DFT results

Ba2Au2SnAs (P-6m2); MS0 (remark: doubtful); density of states within about 0.4 eV of the Fermi level 0.430 states/eV per atom